First-principles data

Crystal, Space group, Method, Result
HfZrTiAg, "P4mm, tetragonal", r²SCAN, Im ε_inter at ħω = 3 eV 12; Im ε_inter at ħω = 5 eV 7.4
W₂Cr₃Fe, "R3̄m, rhombohedral", r²SCAN, Im ε_inter at ħω = 3 eV 24; Im ε_inter at ħω = 5 eV 19
TaAlGe, "C2/c, monoclinic", r²SCAN, Im ε_inter at ħω = 3 eV 14; Im ε_inter at ħω = 5 eV 18
CoPd₂Ag, "R3̄m, rhombohedral", r²SCAN, Im ε_inter at ħω = 3 eV 13; Im ε_inter at ħω = 5 eV 4.4
Ni₃Zn₂Ge, "Cmmm, orthorhombic", r²SCAN, Im ε_inter at ħω = 3 eV 6.8; Im ε_inter at ħω = 5 eV 11
TaAu₂Zn, "P4/mmm, tetragonal", r²SCAN, Im ε_inter at ħω = 3 eV 12; Im ε_inter at ħω = 5 eV 11
BaSrPtAu, "P3m1, trigonal", r²SCAN, Im ε_inter at ħω = 0.5 eV 10; Im ε_inter at ħω = 0.75 eV 21; Im ε_inter at ħω = 1 eV 14; Im ε_inter at ħω = 1.25 eV 12; Im ε_inter at ħω = 1.5 eV 11; Im ε_inter at ħω = 2 eV 7.1
Sr₂Sc₂Sb₂S, "I4/mmm, tetragonal", r²SCAN+rVV10, Im ε_inter at ħω = 0.5 eV 22; Im ε_inter at ħω = 0.75 eV 10; Im ε_inter at ħω = 1 eV 5.8; Im ε_inter at ħω = 1.25 eV 3.6; Im ε_inter at ħω = 1.5 eV 3.4; Im ε_inter at ħω = 2 eV 7.1
TiNbAlC, P63mc, r²SCAN, Im ε_inter at ħω = 3 eV 17; Im ε_inter at ħω = 5 eV 17
Ta₄WMn₅, "P4/mmm, tetragonal", r²SCAN, Im ε_inter at ħω = 0.5 eV 19; Im ε_inter at ħω = 0.75 eV 12; Im ε_inter at ħω = 1 eV 17; Im ε_inter at ħω = 1.25 eV 23; Im ε_inter at ħω = 1.5 eV 28; Im ε_inter at ħω = 2 eV 38
BaAg₂GaAl, "Imm2, orthorhombic", r²SCAN, Im ε_inter at ħω = 3 eV 7.5; Im ε_inter at ħω = 5 eV 4.8
LaMgCu₂Si₂, "P3̄m1, trigonal", r²SCAN, Im ε_inter at ħω = 0.5 eV 38; Im ε_inter at ħω = 0.75 eV 25; Im ε_inter at ħω = 1 eV 19; Im ε_inter at ħω = 1.25 eV 18; Im ε_inter at ħω = 1.5 eV 17; Im ε_inter at ħω = 2 eV 14
La₂Ir₃GaAl₄, "P4̄m2, tetragonal", r²SCAN, Im ε_inter at ħω = 3 eV 13; Im ε_inter at ħω = 5 eV 7.6
SrNi₂P₄, "I4/mmm, tetragonal", r²SCAN, Im ε_inter at ħω = 0.5 eV 27; Im ε_inter at ħω = 0.75 eV 16; Im ε_inter at ħω = 1 eV 8.4; Im ε_inter at ħω = 1.25 eV 9.8; Im ε_inter at ħω = 1.5 eV 8.8; Im ε_inter at ħω = 2 eV 14
Sc₂InSn₂, "P4/mbm, tetragonal", r²SCAN, Im ε_inter at ħω = 3 eV 16; Im ε_inter at ħω = 5 eV 8.7
Sr₄Au₂N, "I4/mmm, tetragonal", r²SCAN, Im ε_inter at ħω = 3 eV 4.1; Im ε_inter at ħω = 5 eV 5.1